Simulation summary

crystal, system, method, remark, result
InGaZnO4 (amorphous), "O atom (bonded to 1 Ga and 3 Zn; 3.10 Å from the defect) at interstitial H (charge +1; as a hydroxyl; nearest metals Zn at 2.5 Å, Zn at 2.5 Å, In at 2.6 Å, Zn at 2.7 Å and Ga at 3.1 Å)", LAK on r2SCAN geometries, such values missed their lab check; a learned potential made the glass; includes a lasting rearrangement of the glass, quadrupole coupling C_Q of ¹⁷O 2.40 MHz
"dried a-SiO2 with strained, exposed Si sites and 1.4 free OH/nm²", "reaction SiH4 → SiH3* + H*, supercell area of 1.45 nm²", ωB97M-V//r2SCAN+rVV10, not checked against measurements; one patch of a glass that a learned potential made; the slab has a lower form, reaction energy (from the separated reactants to the adsorbed products) -1.50 eV
amorphous HfO2 with 6.7 OH/nm², "reaction O-H* + Hf(MeCp)2Me(OMe) → O-Hf(MeCp)2(OMe)* + CH4 (Hf(MeCp)2Me(OMe) = methoxo(methyl)bis(methylcyclopentadienyl)hafnium) at a full inhibitor layer of bis(dimethylamino)dimethylsilane (bound by SiMe2(NMe2)2 + H* → SiC4H12N* + C2H7N; 1.7 per nm²), surface cell area 1.19 nm², p = 10 Pa", transition-state theory on optB88-vdW//r2SCAN+rVV10, "not checked against measurements; a surface atom is drawn up, over an unknown barrier; an unconfirmed saddle; one patch of a glass that a learned potential made; with estimated vibrations", log10 of the rate constant of the reaction from the adsorbed state in s⁻¹ (250 °C) -9.0
reaction Ru(dmbd)(CO)3* → Ru(CO)3* + dmbd* on Ru(0001) precovered with 7.5 H per nm², "1.59 nm² cell, dmbd: 2,3-dimethylbutadiene", RPBE//rev-vdW-DF2, a ligand is bound by another atom than usual; DFT didn't follow the whole path, activation barrier from the adsorbed reactant 1.29 eV